Within r2SCAN, rhombohedral Mg2Zr2Pt3 in No. 160 is found to have an unscreened free-electron (Drude) plasma energy of 1.51 eV, a smallest principal Drude plasma energy ħω_p of 1.46 eV, a position of the lowest plasmon resonance of 13.44 eV, a plasmonic figure of merit −ε′/ε″ at 633 nm of 0.07, an opaque-surface solar absorptance α_sol of 42 % and a daylight transmission at 10 nm thickness of 28 %.
tetragonal La2RhPdAs2O2 in No. 115 was studied in r2SCAN, where its unscreened free-electron (Drude) plasma energy equals 3.72 eV, its smallest principal Drude plasma energy ħω_p equals 0.39 eV, its position of the lowest plasmon resonance equals 1.59 eV, its width of the transparent region above the plasmon frequency equals 0.16 eV, its opaque-surface solar absorptance α_sol equals 58 % and its daylight transmission at 10 nm thickness equals 47 %.
orthorhombic LaInAl3 in No. 74 was studied in r2SCAN, where its unscreened free-electron (Drude) plasma energy equals 4.29 eV, its smallest principal Drude plasma energy ħω_p equals 3.49 eV, its position of the lowest plasmon resonance equals 13.08 eV, its plasmonic figure of merit −ε′/ε″ at 633 nm equals 0.48, its opaque-surface solar absorptance α_sol equals 30 % and its daylight transmission at 10 nm thickness equals 14 %.
orthorhombic La4Rh3Pd in No. 25 was studied in r2SCAN, where its unscreened free-electron (Drude) plasma energy equals 3.70 eV, its smallest principal Drude plasma energy ħω_p equals 3.51 eV, its position of the lowest plasmon resonance equals 10.70 eV, its opaque-surface solar absorptance α_sol equals 43 %, its daylight transmission at 10 nm thickness equals 19 % and its bandwidth of hyperbolic dispersion equals 0.00 eV.
Within r2SCAN, L12 MgAg3 is found to have an unscreened free-electron (Drude) plasma energy of 8.88 eV, a position of the lowest plasmon resonance of 7.27 eV, a plasmonic figure of merit −ε′/ε″ at 633 nm of 10, an opaque-surface solar absorptance α_sol of 13 %, a daylight transmission at 10 nm thickness of 62 % and a mean interband ε″ (800–2500 nm) of 2.4.
Within r2SCAN, monoclinic ScNbCo in No. 12 is found to have an unscreened free-electron (Drude) plasma energy of 2.39 eV, a smallest principal Drude plasma energy ħω_p of 2.02 eV, a position of the lowest plasmon resonance of 15.60 eV, an opaque-surface solar absorptance α_sol of 43 %, a daylight transmission at 10 nm thickness of 18 % and a bandwidth of hyperbolic dispersion of 0.00 eV.
Within r²SCAN+rVV10, monoclinic Sr3Mg2Bi4 in No. 12 is found to have an unscreened free-electron (Drude) plasma energy of 1.62 eV, a smallest principal Drude plasma energy ħω_p of 0.81 eV, a position of the lowest plasmon resonance of 11.24 eV, an opaque-surface solar absorptance α_sol of 65 %, a daylight transmission at 10 nm thickness of 36 % and a bandwidth of hyperbolic dispersion of 0.17 eV.
Within r2SCAN, monoclinic Ni4GeB in No. 15 is found to have an unscreened free-electron (Drude) plasma energy of 4.36 eV, a smallest principal Drude plasma energy ħω_p of 4.04 eV, a position of the lowest plasmon resonance of 20.63 eV, a plasmonic figure of merit −ε′/ε″ at 633 nm of 0.43, an opaque-surface solar absorptance α_sol of 39 % and a daylight transmission at 10 nm thickness of 31 %.
Within r2SCAN, tetragonal MoCo2Zn in No. 123 is found to have an unscreened free-electron (Drude) plasma energy of 4.99 eV, a smallest principal Drude plasma energy ħω_p of 3.88 eV, a position of the lowest plasmon resonance of 13.55 eV, an opaque-surface solar absorptance α_sol of 40 %, a daylight transmission at 10 nm thickness of 17 % and a bandwidth of hyperbolic dispersion of 0.00 eV.
tetragonal CaIn3 in No. 139 was studied in r2SCAN, where its unscreened free-electron (Drude) plasma energy equals 7.00 eV, its smallest principal Drude plasma energy ħω_p equals 6.62 eV, its position of the lowest plasmon resonance equals 11.26 eV, its plasmonic figure of merit −ε′/ε″ at 633 nm equals 1.3, its opaque-surface solar absorptance α_sol equals 21 % and its daylight transmission at 10 nm thickness equals 21 %.
CaTaAs2 in R-3m was studied in r2SCAN, where its unscreened free-electron (Drude) plasma energy equals 3.49 eV, its smallest principal Drude plasma energy ħω_p equals 1.63 eV, its position of the lowest plasmon resonance equals 17.63 eV, its opaque-surface solar absorptance α_sol equals 55 %, its daylight transmission at 10 nm thickness equals 51 % and its bandwidth of hyperbolic dispersion equals 0.00 eV.
Within r2SCAN, Zr7Co3 in P63mc is found to have an unscreened free-electron (Drude) plasma energy of 1.69 eV, a position of the lowest plasmon resonance of 16.73 eV, a plasmonic figure of merit −ε′/ε″ at 633 nm of 0.08, an opaque-surface solar absorptance α_sol of 37 %, a daylight transmission at 10 nm thickness of 18 % and a bandwidth of hyperbolic dispersion of 0.00 eV.
Within r2SCAN, tetragonal MoIr3Al2 in No. 123 is found to have an unscreened free-electron (Drude) plasma energy of 5.14 eV, a smallest principal Drude plasma energy ħω_p of 4.94 eV, an opaque-surface solar absorptance α_sol of 44 %, a daylight transmission at 10 nm thickness of 17 %, a bandwidth of hyperbolic dispersion of 0.00 eV and a mean interband ε″ (800–2500 nm) of 21.
monoclinic Sc3Au4Al2 in No. 12 was studied in r2SCAN, where its unscreened free-electron (Drude) plasma energy equals 4.17 eV, its smallest principal Drude plasma energy ħω_p equals 3.17 eV, its position of the lowest plasmon resonance equals 12.20 eV, its plasmonic figure of merit −ε′/ε″ at 633 nm equals 0.18, its opaque-surface solar absorptance α_sol equals 42 % and its daylight transmission at 10 nm thickness equals 31 %.
Within r2SCAN, orthorhombic Pd6Au5In in No. 65 is found to have an unscreened free-electron (Drude) plasma energy of 5.84 eV, a smallest principal Drude plasma energy ħω_p of 5.64 eV, a plasmonic figure of merit −ε′/ε″ at 633 nm of 0.44, an opaque-surface solar absorptance α_sol of 35 %, a daylight transmission at 10 nm thickness of 27 % and a bandwidth of hyperbolic dispersion of 0.00 eV.
hexagonal Zr3Au4Ge2 in No. 189 was studied in r2SCAN, where its unscreened free-electron (Drude) plasma energy equals 2.35 eV, its smallest principal Drude plasma energy ħω_p equals 2.17 eV, its position of the lowest plasmon resonance equals 13.38 eV, its opaque-surface solar absorptance α_sol equals 49 %, its daylight transmission at 10 nm thickness equals 18 % and its bandwidth of hyperbolic dispersion equals 0.00 eV.